Computed values

Compound  Space group  Method  Result
Li2SrCrO4  P3121  PBE+U  lattice constant a 5.193 Å; lattice constant c 12.79 Å
HfZrTi2O8  Pm  DFT-PBEsol  lattice constant a 5.621 Å; lattice constant b 3.354 Å; lattice constant c 7.197 Å; density 6.433 g/cm³; mean distance to the nearest neighbour 1.970 Å; β of the conventional cell 110.1 °